Relaxed structures from a DFT study of N on P's site at the P core of the 90° Shockley partial in InP (F-43m)

They can include metastable forms and reference structures, such as a clean host or a free molecule. Learned potentials proposed many of the starting structures, and made any amorphous part.

The defect in the dipole's cell (In288NP287), relaxed in r2SCAN:
576
Lattice="20.4103 -20.5032 0.021 22.9027 20.5032 -0.0398 0 0 16.707" pbc="T T T"
P 16.274 -14.105 0.013
In 18.695 -13.244 0.01
P 11.418 -10.67 0.024
P 21.138 -7.263 0
P 28.299 -7.272 -0.002
In 8.951 -6.365 0.018
In 30.694 -6.447 0.025
P 30.839 -3.889 0.045
P 8.85 -3.81 0.016
In 3.954 -2.979 0.01
In 1.1 0.424 0.006
In 8.183 0.409 0.036
P 36.867 2.901 0.014
P 22.073 2.991 -0.014
In 39.279 3.836 -0.019
In 17.375 3.91 -0.008
In 24.49 3.865 -0.017
P 24.6 6.42 -0.008
P 31.883 6.358 0.038
P 17.437 6.456 0.003
In 34.307 7.249 -0.004
In 19.832 7.284 -0.006
In 27.02 7.265 -0.001
P 12.649 9.805 -0.017
P 19.839 9.835 0.003
P 27.053 9.826 -0.005
In 22.235 10.693 -0.01
In 29.473 10.685 0.008
P 29.439 13.248 -0.013
P 22.178 13.251 -0.012
In 17.379 14.029 -0.006
In 24.583 14.104 -0.018
P 24.441 16.66 -0.033
In 19.573 17.483 0.005
P 37.611 -3.934 0.068
P 3.525 -0.44 0.07
In 31.865 3.779 0.11
In 15.025 10.681 0.051
P 14.976 13.242 0.127
In 14.547 0.597 0.194
In 33.265 -3.213 0.489
P 33.906 -0.692 0.95
In 12.056 0.599 1.461
P 35.972 -0.708 1.79
P 12.756 -3.717 1.929
In 12.674 -6.295 2.031
P 30.052 -0.501 1.991
In 25.398 0.445 1.989
In 40.84 0.443 2.047
P 11.426 3.043 2.011
In 6.76 3.906 2.032
In 13.787 3.948 2.045
In 9.078 7.307 2.027
P 17.621 -17.512 2.097
In 20.032 -16.65 2.099
P 19.91 -14.096 2.095
P 27.095 -14.047 2.065
In 15.03 -13.268 2.102
In 22.318 -13.242 2.092
P 15.037 -10.688 2.095
P 22.285 -10.685 2.087
P 29.48 -10.647 2.073
In 10.216 -9.762 2.118
In 17.465 -9.823 2.096
In 24.684 -9.823 2.086
In 31.894 -9.842 2.083
P 17.52 -7.256 2.099
P 24.72 -7.267 2.083
P 31.906 -7.288 2.087
P 10.232 -7.176 2.104
In 19.947 -6.402 2.091
In 27.118 -6.424 2.079
P 27.225 -3.865 2.07
P 5.215 -3.815 2.109
P 20.109 -3.84 2.095
In 22.536 -2.966 2.078
In 29.613 -3.042 2.075
In 7.642 -2.913 2.143
In 15.284 -2.925 2.058
P 15.909 -0.437 2.115
P 22.956 -0.425 2.055
In 4.78 0.434 2.133
In 18.281 0.431 2.104
P 4.396 2.982 2.072
P 18.506 2.99 2.08
P 25.71 2.993 2.06
In 35.54 3.72 2.089
In 28.164 3.822 2.072
In 20.9 3.855 2.08
P 35.507 6.316 2.073
P 21.005 6.412 2.083
P 28.244 6.391 2.082
P 13.839 6.483 2.079
In 30.677 7.239 2.132
In 16.24 7.28 2.091
In 23.405 7.28 2.083
P 16.239 9.829 2.113
P 23.436 9.84 2.083
P 30.707 9.821 2.097
In 18.635 10.666 2.093
In 25.847 10.698 2.083
P 18.577 13.215 2.095
P 25.809 13.259 2.074
In 20.963 14.079 2.08
In 28.226 14.128 2.079
P 20.82 16.634 2.063
In 23.208 17.51 2.054
P 22.833 20.056 2.051
In 34.223 -6.239 2.217
In 36.264 -3.265 2.155
P 33.033 2.881 2.244
N 34.194 -4.009 2.32
P 7.233 -0.374 2.254
In 32.35 0.419 2.663
P 12.32 -0.415 3.854
In 28.851 0.414 4.036
In 37.076 0.412 3.997
P 30.735 -4.077 4.091
In 11.646 -2.881 4.089
P 26.461 -0.44 4.127
P 39.553 -0.439 4.063
P 14.923 2.978 4.117
P 7.876 3.109 4.142
In 39.283 3.834 4.136
In 10.266 3.945 4.109
P 10.258 6.49 4.117
P 24.424 16.648 4.145
In 19.576 17.521 4.107
P 21.227 -17.52 4.185
In 23.628 -16.66 4.185
P 16.274 -14.109 4.184
P 23.508 -14.106 4.179
In 18.695 -13.248 4.182
In 25.903 -13.25 4.17
P 11.422 -10.68 4.198
P 18.677 -10.687 4.179
P 25.859 -10.697 4.17
In 28.257 -9.872 4.163
In 13.835 -9.767 4.175
In 21.091 -9.83 4.176
P 21.143 -7.271 4.174
P 28.251 -7.33 4.166
P 13.863 -7.182 4.153
In 30.659 -6.599 4.168
In 16.314 -6.362 4.183
In 23.549 -6.402 4.17
In 9.03 -6.235 4.196
P 37.631 -3.923 4.189
P 16.438 -3.798 4.189
P 23.701 -3.845 4.166
P 9.064 -3.629 4.201
In 33.113 -3.292 4.161
In 3.928 -2.99 4.187
In 18.907 -2.961 4.177
In 26.107 -2.986 4.164
P 3.532 -0.446 4.176
P 19.367 -0.428 4.232
In 1.128 0.432 4.155
In 14.717 0.404 4.192
In 21.798 0.438 4.174
P 29.36 2.94 4.18
P 22.089 2.99 4.163
P 36.844 2.958 4.154
In 17.309 3.841 4.16
In 24.506 3.857 4.152
P 31.88 6.348 4.243
P 17.404 6.403 4.176
P 24.617 6.42 4.164
In 34.31 7.236 4.168
In 12.653 7.302 4.163
In 19.802 7.251 4.17
In 27.036 7.28 4.167
P 12.639 9.844 4.17
P 19.825 9.807 4.177
P 27.08 9.85 4.167
In 15.026 10.683 4.178
In 22.221 10.676 4.172
In 29.503 10.733 4.177
P 14.989 13.24 4.212
P 22.17 13.234 4.167
P 29.508 13.315 4.162
In 17.389 14.033 4.198
In 24.572 14.093 4.16
In 31.851 3.768 4.329
In 8.357 0.59 4.382
P 32.324 -0.72 5.056
In 10.844 0.592 5.651
P 30.25 -0.647 5.91
P 27.268 -3.893 6.233
In 29.683 -3.137 6.185
P 36.148 -0.509 6.155
In 40.812 0.43 6.153
In 25.37 0.46 6.241
P 11.431 3.042 6.173
In 20.89 3.842 6.246
In 13.82 3.865 6.219
In 28.134 3.851 6.241
P 13.832 6.424 6.233
In 9.066 7.277 6.219
P 25.799 13.242 6.246
In 20.964 14.098 6.248
In 28.214 14.105 6.244
P 20.791 16.656 6.207
In 23.19 17.519 6.222
P 22.84 20.071 6.197
P 17.597 -17.52 6.267
In 20.016 -16.662 6.27
P 19.902 -14.104 6.272
P 27.081 -14.066 6.273
In 15.07 -13.224 6.272
In 22.312 -13.25 6.268
P 15.054 -10.657 6.259
P 22.282 -10.69 6.266
P 29.449 -10.679 6.258
In 31.851 -9.87 6.286
In 10.218 -9.766 6.285
In 17.481 -9.813 6.265
In 24.682 -9.827 6.256
P 17.534 -7.253 6.257
P 24.719 -7.271 6.258
P 31.848 -7.331 6.287
P 10.232 -7.179 6.282
In 19.958 -6.4 6.261
In 27.122 -6.444 6.26
In 12.673 -6.297 6.266
P 5.194 -3.845 6.266
P 20.116 -3.844 6.255
P 12.744 -3.713 6.271
In 36.513 -3.059 6.297
In 22.541 -2.975 6.257
In 7.607 -2.921 6.266
In 15.253 -2.909 6.3
P 6.988 -0.433 6.315
P 22.963 -0.436 6.259
In 4.618 0.423 6.3
In 18.123 0.438 6.306
P 4.38 2.982 6.26
P 18.482 2.985 6.252
P 25.693 3.004 6.251
In 35.633 3.834 6.283
In 6.754 3.887 6.258
P 20.999 6.403 6.257
P 28.235 6.412 6.263
P 35.556 6.397 6.258
In 16.218 7.278 6.255
In 23.402 7.267 6.251
In 30.666 7.263 6.308
P 16.219 9.836 6.267
P 23.432 9.827 6.257
P 30.702 9.838 6.273
In 18.627 10.647 6.263
In 25.844 10.682 6.255
P 18.588 13.197 6.272
In 34.241 -6.514 6.362
P 34.183 -3.97 6.372
P 15.663 -0.372 6.415
P 33.216 2.92 6.423
In 33.847 0.437 6.773
P 10.572 -0.434 8.028
P 26.668 -0.436 8.246
In 29.162 0.418 8.165
In 37.364 0.409 8.188
In 25.892 -13.204 8.346
P 25.871 -10.654 8.348
In 28.275 -9.824 8.343
P 28.306 -7.269 8.35
P 13.897 -7.228 8.33
In 23.557 -6.397 8.348
P 16.493 -3.838 8.346
P 23.732 -3.836 8.336
In 26.15 -2.968 8.316
In 11.268 -2.902 8.261
P 39.746 -0.454 8.291
P 19.368 -0.445 8.343
In 21.773 0.443 8.326
P 7.931 2.981 8.324
P 22.073 2.992 8.34
P 29.4 2.964 8.303
P 15 3.112 8.331
In 10.291 3.893 8.274
In 17.371 3.917 8.341
In 24.49 3.865 8.338
In 39.291 3.854 8.33
P 10.252 6.441 8.3
P 24.599 6.42 8.347
P 17.431 6.464 8.344
In 12.652 7.25 8.323
In 19.828 7.285 8.346
P 12.644 9.793 8.335
In 22.23 10.697 8.343
P 29.438 13.246 8.342
P 22.175 13.255 8.339
In 24.58 14.106 8.334
P 24.433 16.662 8.312
In 19.631 17.493 8.327
P 21.213 -17.523 8.361
In 23.611 -16.66 8.364
P 16.281 -14.09 8.365
P 23.508 -14.1 8.358
In 18.702 -13.236 8.363
P 11.419 -10.67 8.379
P 18.678 -10.674 8.359
In 13.845 -9.799 8.355
In 21.094 -9.82 8.354
P 21.146 -7.259 8.353
In 8.95 -6.366 8.373
In 16.338 -6.392 8.351
In 30.707 -6.443 8.369
P 30.795 -3.878 8.35
P 37.686 -3.934 8.373
P 8.847 -3.811 8.371
In 3.947 -2.98 8.36
In 18.94 -2.98 8.351
P 3.524 -0.442 8.422
In 1.099 0.424 8.361
In 8.181 0.405 8.389
P 36.877 2.938 8.354
P 31.887 6.351 8.392
In 34.309 7.249 8.35
In 27.021 7.264 8.354
P 19.835 9.835 8.355
P 27.052 9.826 8.35
In 15.035 10.635 8.377
In 29.473 10.683 8.364
P 14.997 13.185 8.437
In 17.386 14.023 8.355
In 14.545 0.598 8.546
In 31.873 3.77 8.462
In 33.19 -3.082 8.577
P 33.932 -0.618 9.228
In 12.055 0.596 9.815
P 35.995 -0.629 10.101
P 12.755 -3.717 10.282
In 25.405 0.439 10.332
P 19.911 -14.095 10.449
P 27.079 -14.063 10.419
In 22.318 -13.242 10.445
P 15.039 -10.686 10.449
P 22.286 -10.684 10.441
P 29.446 -10.683 10.428
In 31.856 -9.904 10.439
In 17.467 -9.822 10.449
In 24.685 -9.822 10.44
P 31.843 -7.367 10.443
P 24.726 -7.266 10.436
In 19.952 -6.4 10.443
In 27.126 -6.425 10.434
In 12.674 -6.296 10.385
P 27.247 -3.867 10.422
P 20.122 -3.839 10.446
In 22.555 -2.97 10.424
In 29.644 -3.046 10.441
In 15.284 -2.924 10.411
P 30.059 -0.505 10.35
P 22.961 -0.427 10.404
In 40.842 0.447 10.405
P 4.386 2.974 10.426
P 11.424 3.039 10.365
P 18.501 2.997 10.431
P 25.714 2.988 10.41
In 35.545 3.718 10.442
In 28.17 3.815 10.419
In 6.751 3.893 10.385
In 13.785 3.944 10.398
In 20.897 3.857 10.433
P 35.509 6.316 10.428
P 21 6.415 10.437
P 28.246 6.384 10.433
P 13.838 6.478 10.431
In 9.061 7.278 10.381
In 16.24 7.271 10.442
In 23.401 7.283 10.436
P 23.43 9.843 10.436
In 18.63 10.661 10.447
In 25.843 10.699 10.436
P 25.805 13.261 10.428
In 20.965 14.086 10.433
In 28.223 14.128 10.433
P 20.824 16.642 10.42
In 23.213 17.509 10.409
P 22.834 20.055 10.407
P 17.619 -17.508 10.451
In 20.032 -16.65 10.453
In 15.031 -13.266 10.456
In 10.216 -9.766 10.473
P 17.524 -7.254 10.452
P 10.232 -7.178 10.459
P 5.207 -3.816 10.463
In 36.501 -3.141 10.47
In 7.636 -2.916 10.496
P 15.908 -0.435 10.468
In 4.775 0.428 10.488
In 18.279 0.437 10.457
In 30.681 7.23 10.487
P 16.237 9.817 10.463
P 30.708 9.814 10.452
P 18.58 13.213 10.452
In 34.218 -6.532 10.574
P 7.23 -0.377 10.607
P 33.037 2.875 10.605
P 34.148 -3.994 10.737
In 32.362 0.404 10.991
P 12.32 -0.416 12.208
In 11.644 -2.882 12.442
P 39.55 -0.442 12.417
In 28.837 0.419 12.385
In 37.069 0.419 12.366
P 21.223 -17.521 12.54
In 23.624 -16.663 12.54
P 16.274 -14.109 12.538
P 23.503 -14.109 12.534
In 25.899 -13.254 12.526
In 18.695 -13.248 12.536
P 18.678 -10.688 12.532
P 25.851 -10.702 12.526
In 28.248 -9.877 12.52
In 13.835 -9.769 12.529
In 21.092 -9.831 12.53
P 21.145 -7.271 12.527
P 28.249 -7.335 12.525
P 13.864 -7.183 12.506
In 30.662 -6.603 12.54
In 16.315 -6.362 12.535
In 23.551 -6.403 12.523
In 9.029 -6.236 12.549
P 30.654 -4.079 12.52
P 16.441 -3.798 12.54
P 23.711 -3.847 12.52
In 3.923 -2.992 12.545
In 18.911 -2.96 12.524
In 26.122 -2.991 12.518
P 3.529 -0.449 12.533
P 26.453 -0.443 12.478
In 1.125 0.43 12.513
In 14.717 0.405 12.546
In 21.799 0.437 12.521
P 29.36 2.939 12.535
P 14.921 2.979 12.472
P 22.088 2.989 12.513
P 36.843 2.963 12.515
P 7.873 3.104 12.495
In 17.307 3.844 12.516
In 39.284 3.834 12.493
In 10.264 3.937 12.463
In 24.506 3.856 12.501
P 17.399 6.406 12.537
P 24.616 6.419 12.514
P 10.254 6.479 12.471
In 34.311 7.228 12.525
In 12.65 7.288 12.52
In 19.798 7.252 12.526
In 27.035 7.279 12.516
P 12.638 9.827 12.525
P 19.821 9.808 12.533
P 27.079 9.849 12.517
In 22.217 10.679 12.527
In 29.501 10.732 12.529
P 22.166 13.237 12.523
P 29.506 13.314 12.514
In 17.387 14.042 12.545
In 24.569 14.094 12.515
P 24.417 16.649 12.509
In 19.621 17.522 12.499
P 11.422 -10.686 12.553
P 37.686 -3.907 12.573
P 9.061 -3.63 12.553
P 19.367 -0.427 12.582
P 31.882 6.337 12.601
In 15.044 10.619 12.563
P 15.018 13.158 12.615
In 8.356 0.585 12.736
In 31.855 3.754 12.694
In 32.938 -3.139 12.865
P 32.259 -0.645 13.471
In 10.844 0.59 14.006
P 30.183 -0.638 14.297
P 36.113 -0.525 14.513
In 40.801 0.425 14.511
P 11.43 3.041 14.529
P 17.593 -17.524 14.625
In 20.013 -16.665 14.627
P 19.899 -14.106 14.627
P 27.08 -14.068 14.627
In 22.309 -13.252 14.624
In 15.068 -13.231 14.627
P 15.052 -10.662 14.613
P 22.278 -10.693 14.622
P 29.447 -10.682 14.611
In 31.85 -9.877 14.637
In 10.218 -9.767 14.637
In 17.479 -9.816 14.619
In 24.678 -9.83 14.613
P 17.532 -7.255 14.61
P 24.712 -7.275 14.615
P 10.232 -7.179 14.634
In 19.956 -6.402 14.612
In 27.114 -6.449 14.615
In 12.673 -6.298 14.618
P 27.232 -3.895 14.624
P 5.194 -3.845 14.62
P 20.113 -3.846 14.604
P 12.744 -3.713 14.623
In 29.637 -3.136 14.615
In 22.537 -2.976 14.604
In 7.608 -2.921 14.62
P 22.958 -0.437 14.61
In 25.363 0.461 14.593
P 4.379 2.981 14.614
P 18.483 2.985 14.606
P 25.691 3.005 14.602
In 20.89 3.841 14.599
In 6.754 3.885 14.611
In 13.82 3.863 14.576
In 28.13 3.855 14.593
P 13.832 6.422 14.593
P 20.999 6.402 14.609
P 28.233 6.414 14.613
P 35.554 6.384 14.617
In 9.064 7.274 14.572
In 16.221 7.27 14.63
In 23.403 7.266 14.602
P 23.432 9.826 14.609
P 30.701 9.838 14.624
In 18.626 10.65 14.622
In 25.844 10.681 14.606
P 18.585 13.201 14.624
P 25.799 13.242 14.6
In 20.962 14.097 14.609
In 28.214 14.105 14.596
P 20.792 16.655 14.609
In 23.19 17.519 14.596
P 22.833 20.07 14.554
P 31.844 -7.339 14.653
In 34.238 -6.527 14.722
In 36.489 -3.078 14.655
In 15.254 -2.909 14.651
P 6.988 -0.433 14.672
In 4.619 0.422 14.654
In 18.125 0.437 14.658
In 35.629 3.818 14.651
In 30.665 7.264 14.659
P 16.224 9.825 14.667
P 15.663 -0.372 14.768
P 33.215 2.901 14.799
P 34.169 -3.992 14.905
In 33.826 0.409 15.203
P 10.573 -0.434 16.383
In 29.131 0.438 16.537
In 11.27 -2.902 16.614
P 39.729 -0.463 16.648
P 26.646 -0.431 16.607
In 37.333 0.356 16.566
In 10.293 3.9 16.629
P 21.215 -17.523 16.715
In 23.613 -16.66 16.718
P 23.51 -14.1 16.712
In 25.894 -13.204 16.701
P 18.673 -10.681 16.713
P 25.873 -10.654 16.703
In 13.844 -9.8 16.708
In 21.088 -9.825 16.709
In 28.278 -9.825 16.699
P 13.896 -7.229 16.683
In 16.337 -6.393 16.703
In 23.548 -6.399 16.703
P 16.491 -3.839 16.698
P 23.702 -3.837 16.697
In 18.937 -2.982 16.701
In 26.108 -2.959 16.687
P 19.368 -0.447 16.696
In 21.773 0.441 16.68
P 7.934 2.985 16.677
P 29.39 2.979 16.661
P 15.002 3.112 16.687
P 10.256 6.449 16.654
In 12.656 7.261 16.679
